DFT results

Formula  Space group  Case  Method  Remark  Result
zinc blende gallium phosphide  F-43m  Mg–H defect pair (Mg_Ga–H_i), charge -1, spin 1/2, about Cs symmetry, nucleus: P with 4 Ga at 2.35 to 2.37 Å, 2.37 Å from the atom with the most spin  r²SCAN on HSE06 geometries  this charge is never the stable one  site spin magnetisation (Voronoi-cell integration) 0.066 electrons
Hf0.5Zr0.5O2 (orthorhombic, (100) orientation) on SiO2 (amorphous)  -  Zr atom (bonded to 6 O at 1.98 to 2.41 Å; 7.3 Å from the defect's centre; 1.5 Å into the orthorhombic Hf0.5Zr0.5O2 from the interface) at an O vacancy with added H (charge +3; 1.4 Å into the amorphous SiO2 from the interface) in a stack  hybrid DFT (HSE06)  one small model of the interface; the alloy is an ordered stand-in; includes a wider rearrangement of the stack; atoms move off their sites; the passivant doesn't stay bonded at the defect  ground-state IAO charge of Zr 1.65 e